First-principles data

Formula; Space group; Case; Method; Remark; Surface energy [J/m²]
cubic TaRu₂In; #225; (110) facet, 8.9 Å thick film; BEEF-vdW; -; 2.1
MoGaO4; I41md; (110) surface, 6.9 Å film; optB88-vdW; doubtful: it includes the strain energy of another functional's geometry; 1.1